Computed values

- corundum (aluminum(III) oxide), interstitial lithium atom (Li_i), [defect] = 1×10²⁰ cm⁻³, q = +1, ignoring scattering from mobile carriers: PBEsol (partly with r²SCAN force constants) + T-matrix and Boltzmann transport (remark: the same calculation in r2SCAN missed its lab check on dopants that give free carriers; the defect's scattering is probably a little low) mean phonon-defect scattering rate from the force-constant change alone (2 THz) 0.11 ns⁻¹, mean phonon-defect scattering rate from the force-constant change alone (3 THz) 0.56 ns⁻¹, mean phonon-defect scattering rate from the force-constant change alone (4 THz) 1.9 ns⁻¹, mean phonon-defect scattering rate from the force-constant change alone (6 THz) 18 ns⁻¹, mean phonon-defect scattering rate from the force-constant change alone (8 THz) 65 ns⁻¹, mean phonon-defect scattering rate from the force-constant change alone (12 THz) 110 ns⁻¹
- tetragonal moly disilicide (I4/mmm), germanium substituting for molybdenum (Ge_Mo), rich conditions defined by equilibrium with the elemental solids or by vacancy formation energies falling to zero, other intermetallic or compound phases disregarded: RPBE on r²SCAN geometries (remark: not checked against measurements; may not be converged with the cell's size) solution energy (Mo-rich, Ge from bulk Ge) 5.48 eV, solution energy (Si-rich, Ge from bulk Ge) 4.10 eV
- gas-phase dissociative electron attachment e⁻ + B(iPr)Cl2 → BCl2⁻ + iPr: r²SCAN-D4//ωB97X-D3(BJ) (remark: not checked against measurements) thermochemical threshold energy at 0 K 2.71 eV
- amorphous SiO2 of low density, one H2O molecule, at one cell's bottleneck, centred 3.04 Å from the nearest atom of the undisturbed glass, closest contact H to O 2.51 Å: r²SCAN+rVV10 (remark: not checked against measurements; the glass is a bond-switching model; one of the path's saddles is unconfirmed, so the barrier may be too low; a lower path may be missing) barrier to permeation (highest point of the easiest path through the glass, relative to the free gas) -0.28 eV, barrier to diffusion (highest point of the easiest path through the glass, relative to the lowest site) 0.28 eV, zero-point correction to the barrier to permeation 0.04 eV
- amorphous InGaZnO_x (In/Ga/Zn molar ratio 4/2/3), Ga atom (bonded to 4 O; 2.52 Å from the defect) at interstitial H (charge -1; as H on metal; nearest metals Zn at 1.7 Å, In at 2.0 Å, Ga at 2.5 Å, Zn at 3.0 Å and In at 3.1 Å): HSE06 on r²SCAN geometries (remark: such values missed their lab check; a learned potential made the glass; usually not the lowest form at this charge; includes a lasting rearrangement of the glass) quadrupole coupling C_Q of ⁷¹Ga -8.4 MHz
- cubic magnesium monoxide (Fm-3m), barium substituting for magnesium (Ba_Mg), charge state q = 0: PBEsol (partly with r²SCAN force constants) + T-matrix and Boltzmann transport (remark: the same calculation in r2SCAN missed its lab check) lattice thermal conductivity at 300 K (1e17 defects/cm³) 54.2 W/(m K), lattice thermal conductivity at 300 K (1e18 defects/cm³) 53.7 W/(m K), lattice thermal conductivity at 300 K (1e19 defects/cm³) 49.8 W/(m K), lattice thermal conductivity at 300 K (1e20 defects/cm³) 34.0 W/(m K), lattice thermal conductivity at 300 K (1e21 defects/cm³) 12.8 W/(m K)
- gaseous Ta(OMe)2⁺, triplet, cation of: dimethoxotantalum: ωB97X-D3(BJ) (remark: a ground state's spin is unsure) Ta-O distance (center to ligand) 1.819 Å, O-Ta-O angle 133 degrees
- Ni5Al3 (Cmmm), Ni-Al divacancy, with the a axis shorter than b: DFT (r2SCAN) (remark: not checked against measurements; a lower path may exist) migration volume (along b) 3.3 Å³, Vineyard attempt frequency (along b) 1.3 THz, magnitude of the saddle's imaginary frequency (along b) 3.4 THz